DFT results

* Co(CH2CCH2)* on Co(0001): rev-vdW-DF2 minimum Co(ads)-Co(surf) bond distance 2.23 angstrom, shortest C–Co bond length between adsorbate and surface 1.95 angstrom, longest C-H bond length in the adsorbate 1.12 angstrom, cobalt–carbon bond length in the adsorbate 1.90 angstrom, d(C–C) in the adsorbate 1.46 angstrom
* Co(CO)3(NO)* on Co/Si-terminated CoSi(100) precovered with 20.5 Co*/nm², periodic surface cell of 1.17 square nanometres: rev-vdW-DF2 (remark: an adsorbed state may be short-lived; it may split as it lands) minimum Co(ads)-Co(surf) bond distance 2.34 angstrom, shortest C–Co bond length between adsorbate and surface 1.89 angstrom, shortest O–Co bond length between adsorbate and surface 1.97 angstrom, shortest N–Co bond length between adsorbate and surface 1.82 angstrom, longest Co-C bond length in the adsorbate 1.97 angstrom, longest C-O bond length in the adsorbate 1.25 angstrom
* CoCp adsorbed on Al/Co-terminated CoAl(110): rev-vdW-DF2 minimum Co(ads)-Co(surf) bond distance 2.27 angstrom, shortest Co–Al bond length between adsorbate and surface 2.55 angstrom, cobalt–carbon bond length in the adsorbate 2.11 angstrom, d(C–C) in the adsorbate 1.43 angstrom